Calculated properties

compound & symmetry & case & method & remark & result \\
\hline
hexagonal Zr$_{3}$O & P6$_{3}$22, no. 182 & - & PBEsol & - & density of states within about 0.4 eV of the Fermi level 0.688 states/eV per atom \\
orthorhombic In$_{2}$Al$_{2}$AsPSb$_{2}$ & Pmm2, no. 25 & (2,2) superlattice & PBE & - & volume 28.8 Å³/atom \\
CoPtGeSi & P4mm & - & PW91 & doubtful & density of states within about 0.4 eV of the Fermi level 0.525 states/eV per atom \\
CuCoNiGe2 & Pm & 2 + 2 superlattice & r²SCAN & - & density of states within about 0.4 eV of the Fermi level 0.516 states/eV per atom \\
trigonal VSnS$_{4}$ & P$\bar{3}$m1, no. 164 & - & PBE & - & density of states within about 0.4 eV of the Fermi level 0.404 states/eV per atom; spin polarisation near the Fermi level 79.80 %; largest spin moment on one atom 1.405 μB \\
trigonal HfZrW$_{2}$C$_{2}$ & P3m1, no. 156 & (2,2) superlattice & PBEsol & - & volume 13.9 Å³/atom \\
CdBr2 & - & sheet, two layers, turned 180°, Br over a deeper Br & r²SCAN+D3(BJ) & - & binding energy of the two layers 0.186 J/m² \\
V3Mn3Pb2 & P-6m2 & - & PBE & - & net moment 0.32 μB/atom \\
molybdenum diselenide & - & isolated sheet, bilayer, 180° twist, Se on top of Se & HSE06 & - & electron affinity 3.74 eV \\
InGaSeTe & - & sheet, two layers, turned 180°, Se over a hollow & r²SCAN+rVV10 & doubtful & electron affinity 3.60 eV \\
tetragonal thorium nitride chloride & P4/nmm, no. 129 & - & r²SCAN & - & shear modulus (Hill average) 44.83 GPa; Young's modulus (Hill average) 115.2 GPa; elastic constant C11 184.0 GPa; elastic constant C12 61.52 GPa; elastic constant C13 60.56 GPa; elastic constant C33 101.6 GPa \\
molybdenum ditelluride & - & isolated sheet, bilayer, one layer rotated by 180°, Te directly above Mo & PBE & - & ionization energy 4.83 eV \\
PtSeTe & - & sheet, two layers, parallel, Te over Te & PBE+D3(BJ) & doubtful & work function 5.07 eV \\
hexagonal FeNiGe & P6$_{3}$/mmc, no. 194 & - & PBE & - & energy of formation -0.15 eV/atom \\
SnZnTe2 & - & sheet & PET-OMat-S+D3(BJ) (machine-learned potential) & - & energy of formation -0.11 eV/atom \\
ZrTaCN & R3m & - & PET-OMat-S (machine-learned potential) & - & energy of formation -1.16 eV/atom \\
tetragonal Zn$_{4}$S$_{2}$TeSe & P$\bar{4}$m2, no. 115 & (3,3) superlattice & PBEsol & - & volume 22.0 Å³/atom \\
monoclinic Sn$_{2}$S$_{3}$Te & C2, no. 5 & - & PBEsol & - & energy of formation -0.24 eV/atom \\
InSe & - & sheet, two layers, parallel, Se over Se & PBEsol+D3(BJ) & - & ionization energy 5.58 eV \\
rhombohedral In$_{2}$Ga$_{2}$SbAs$_{3}$ & R3m, no. 160 & - & revPBE & - & computed band gap 0.00 eV \\
CdSc$_{2}$Se$_{4}$ & - & isolated sheet, two monolayers in the same orientation, selenium above scandium & PBEsol & - & ionization energy 5.56 eV \\
Ti2HfSiS8 & Pmmm & 1 + 1 superlattice & PBE & - & computed band gap 0.00 eV \\
indium monosulfide & - & isolated sheet, bilayer, one layer rotated by 180°, S at the hollow site & revPBE+D3(BJ) & - & electron affinity 4.62 eV \\
tin disulfide & - & isolated sheet, bilayer, parallel stacking, S over S & PET-OMAD-S+D3(BJ) (machine-learned potential) & - & binding energy of the two layers 0.290 J/m² \\